Simulation summary

We ran PBEsol on r2SCAN+rVV10 geometries on a zero-bias junction of FE ZrO$_2$(001) (Pca2_1) with Ti-terminated TiN(111) on both sides (8 cation planes thick, rock-salt TiN strained to fit the film, abrupt single-domain model, polarization counted from cubic fluorite, with 1/2 O removed and 1/2 F added for each outermost cation at its top interface, polarized away from the top interface) (remark: not checked against measurements; includes any change in the interface's reconstruction) and found that its energy change from the stoichiometric interface (relative to O2 and F2 at 0 K, uncorrected) is 0.93 eV per O replaced. We ran LDA on r2SCAN+rVV10 geometries on a zero-bias junction of FE Hf$_{0.5}$Zr$_{0.5}$O$_2$(001) (Pca2_1) with Ti-terminated TiN(111) on both sides (8 cation planes thick, ordered alloy, rock-salt TiN strained to fit the film, abrupt single-domain model, polarization counted from cubic fluorite, with 1/2 O removed and 1/2 N added for each outermost cation at its top interface, polarized away from the top interface) (remark: not checked against measurements; the film became distorted at an interface; the reference film became distorted at an interface; includes any change in the interface's reconstruction) and found that its energy change from the stoichiometric interface (relative to O2 and N2 at 0 K, uncorrected) is 2.00 eV per O replaced.